Calculated properties

1. Sr2AsNbO6 in P4/mmm, No. 123, on the lattice of Sr2SbNbO6: PBE average DOS within approximately ±0.2 eV of the Fermi level 0.064 states/eV per atom
2. Lu4ZrO4Se4 in C2/m, No. 12: PBE direction-averaged hole mass m_h (harmonic mean) 0.439 mₑ
3. MoTe2, free-standing 2D crystal, +2% uniaxial strain in its plane, at right angles to a shortest lattice vector, other dimensions held: PBE E_vac − E_F 4.52 eV
4. InTe in I4/mcm, No. 140: PBEsol (remark: without LO-TO splitting) maximum zone-center phonon frequency (no LO-TO splitting) 184 cm^-1
5. AlB7N8 in Fmm2: MACE-MPA-0+D3(BJ) (machine-learned potential) (remark: doubtful: it relaxed to a cell whose proportions differ from the given one's by over 8%) heat of formation -1.13 eV/atom
6. Cd3Ga in R-3m, No. 166: PBE heat of formation 0.03 eV/atom
7. CdSnO3 in R32, No. 155, +0.8% biaxial strain in the (11-20) plane: CHGNet 0.3.0 (machine-learned potential) V/N 13.6 Å³/atom
8. ReSnTe4 in P3m1, No. 156: vdW-DF-cx average DOS within approximately ±0.2 eV of the Fermi level 0.867 states/eV per atom
9. TiNbSi2 in Pmm2, No. 25: PET-OMat-S (machine-learned potential) bulk modulus 144 GPa
10. CsCrCl3 in C2/m: PBEsol (remark: not the ground state) length of lattice vector a 12.42 Å, cell length b 7.117 Å, lattice parameter c 6.119 Å, crystal density 3.579 g/cm3, mean nearest-neighbor separation 2.614 Å, lattice angle β of the conventional cell 91.22 deg
11. Pb3Ge3Si4 in Imm2, No. 44, on the lattice of Sn3Ge3Si4: PBE mean nearest-neighbor separation 2.492 Å, mean distance d_avg of the 4 nearest atoms from the Pb site 2.740 Å
12. FeIrNi2 in Pmm2, No. 25, at 3 GPa: PBE length of lattice vector a 3.607 Å, cell length b 3.666 Å, lattice parameter c 7.259 Å, crystal density 12.64 g/cm3, mean nearest-neighbor separation 2.521 Å, minimum distance from Ir to its nearest neighbors 2.554 Å